DFT results

Calculations on the Nb-Mo-Al compound Nb3Mo3Al2 (space group R32) with revTPSS yield a net magnetic moment of 0.00 μB per atom.

Calculations on NiAsO3 (space group P1) with r²SCAN yield a net magnetic moment of 0.00 μB per atom.

With r²SCAN, we obtain for Sc6As5S (space group C2/m) a net magnetic moment of 0.00 μB per atom.

With r2SCAN+rVV10, we obtain for Ag2BeGeTe4 (space group I-4) a net magnetic moment of 0.00 μB per atom.

Calculations on Bi2FeO6 (bismuth iron oxide) (space group P321) with r2SCAN+U (remark: the magnetic order is undecided) yield a net magnetic moment of 0.00 μB per atom.

Calculations on Cu2BeGeTe4 (space group I-42m) with r²SCAN yield a net magnetic moment of 0.00 μB per atom.

Calculations on SrAg2SnS4 (space group I222) with r²SCAN yield a net magnetic moment of 0.00 μB per atom.

With r²SCAN, we obtain for BaAgP (space group P63/mmc) a net magnetic moment of 0.00 μB per atom.

With HSE, we obtain for ZnAlSbTe (space group P3m1) a net magnetic moment of 0.00 μB per atom.

Calculations on Pb4GeTeS4 (space group R3m) with r2SCAN+rVV10 yield a net magnetic moment of 0.00 μB per atom.

With HSE, we obtain for CaZn2P2 (calcium zinc phosphide) (space group P-3m1) a net magnetic moment of 0.00 μB per atom.

Calculations on Na2MnSnS4 (sodium manganese tin sulfide) (space group P2/m) with r2SCAN+rVV10 yield a net magnetic moment of 0.00 μB per atom.

Calculations on ordered InSb0.125As0.875 (space group F-43m) with r²SCAN yield a net magnetic moment of 0.00 μB per atom.

With r²SCAN, we obtain for the Sc-Ga compound Sc11Ga10 (space group I4/mmm) a net magnetic moment of 0.00 μB per atom.

With r²SCAN, we obtain for the La-Hf-Pd compound La3HfPd12 (space group P4/mmm) a net magnetic moment of 0.00 μB per atom.

Calculations on In3AsTe3 (space group Cm) with HSE yield a net magnetic moment of 0.00 μB per atom.

Calculations on CuIn3Se5 (space group P1) with r2SCAN+rVV10 yield a net magnetic moment of 0.00 μB per atom.

With r²SCAN, we obtain for NaPrZn7Al (space group Pmm2) (remark: 4f moments left out) a net magnetic moment of 0.00 μB per atom.

With HSE, we obtain for Ba2PbCeO6 (barium lead cerium oxide) (space group R-3) a net magnetic moment of 0.00 μB per atom.

With r2SCANh, we obtain for Li5TaO5 (lithium tantalum oxide) (space group C2/m) a net magnetic moment of 0.00 μB per atom.

Calculations on LaPt6B2 (space group P6/mmm) with r²SCAN yield a net magnetic moment of 0.00 μB per atom.

Calculations on Sc2VIr5B2 (space group P4/mbm) with r²SCAN yield a net magnetic moment of 0.00 μB per atom.

With r²SCAN, we obtain for PtS (platinum sulfide) (space group P42/m) a net magnetic moment of 0.00 μB per atom.

With r2SCAN+U, we obtain for CuNi2SeO6 (space group P1) a net magnetic moment of 0.00 μB per atom.

Calculations on Ta3W4 (space group I4/mmm) with r²SCAN yield a net magnetic moment of 0.00 μB per atom.

Calculations on HfIn4C4 (hafnium indium carbide) (space group P-3m1) with GGA-PBEsol yield a net magnetic moment of 0.00 μB per atom.

Calculations on the La-Ni compound La2Ni3 (space group Cmce) with r²SCAN yield a net magnetic moment of 0.00 μB per atom.

Calculations on ordered Mg0.25Zn0.75O (space group Pmn21) with r²SCAN yield a net magnetic moment of 0.00 μB per atom.

With r²SCAN, we obtain for Sr3Nb2O8 (strontium niobium oxide) (space group R-3m) a net magnetic moment of 0.00 μB per atom.

Calculations on the Y-Pd compound Y5Pd2 (space group C2/c) with r²SCAN (remark: the magnetic order is undecided) yield a net magnetic moment of 0.05 μB per atom.

With r²SCAN, we obtain for Na2AlRhO4 (sodium aluminum rhodium oxide) (space group C2/m) a net magnetic moment of 0.00 μB per atom.

With r2SCAN+rVV10, we obtain for BiRhS (space group P213) a net magnetic moment of 0.00 μB per atom.